DFT results

L10 CoNi(110) slab, 10.3 Å thick film
functional: DFT (PBEsol)
work function: 4.89 eV

ScIn2GaO6 (space group R3), lead substitutional on gallium, 1 out of 4
functional: MACE-MPA-0 (machine-learned potential)
substitution energy: 2.88 eV

InGaAl5PAs6 (space group Cm)
functional: DFT (PBEsol)
mean electron effective mass: 0.08 m_e

rock-salt NbC (space group Fm-3m)
functional: MACE-MPA-0 (machine-learned potential)
shear modulus (Hill average): 176.4 GPa
Young's modulus (Hill average): 450.1 GPa
elastic constant C11: 663.6 GPa
elastic constant C12: 170.2 GPa
elastic constant C44: 140.6 GPa
Poisson's ratio (Hill average): 0.276
measured: shear modulus 188 GPa (B1, 300 K), Young's modulus 580 GPa, C11 620 GPa (rock salt, single crystal), C12 200 GPa (rock salt, single crystal), C44 150 GPa (rock salt, single crystal), Poisson's ratio 0.227

Ta2O5 (tantalum(V) oxide) (space group Pmmn), (010) surface plane, 13.1 Å thick film
functional: DFT (PBEsol)
electron affinity: 4.65 eV
measured: Ta2O5 (phase not stated): electron affinity 3.3 eV

CdHgZn2S4(11-20) slab (space group P3m1), 6.0 Å thick film
functional: HSE06@PBE
ionization energy: 6.80 eV

BiSbTe3 (space group P2/m), sheet, 1 layer
functional: HSE06@PBE
computed band gap: 1.21 eV

SiGe (space group Imm2), neutral Si-on-Ge antisite (site 4 of 5), 50-atom cell, Ge-rich
functional: PET-OMat-S (machine-learned potential)
formation energy: -0.07 eV

LaIrSi3 (space group I4mm)
functional: DFT (r2SCAN)
density of states within about 0.2 eV of the Fermi level: 0.305 states/eV per atom

Sn2CGe (space group R3m)
functional: DFT (PBEsol)
lattice constant a: 3.896 Å
lattice constant c: 19.92 Å
density: 6.129 g/cm³
mean distance to the nearest neighbour: 2.318 Å
mean distance from Sn to its nearest neighbour: 2.264 Å

VWCrN3 (space group P3m1), carbon substitutional on nitrogen (next to 3 Cr and 3 W), 16.7% C doping
functional: DFT (r2SCAN)
lattice constant a: 2.792 Å
lattice constant c: 8.043 Å
mean distance from the doped site to its 6 nearest neighbours: 2.103 Å
change in volume per atom: 0.214 %

vacancy-ordered double perovskite cesium hexachlorohafnate(111) slab, 6.0 Å thick film
functional: optB88-vdW
ionization energy: 7.06 eV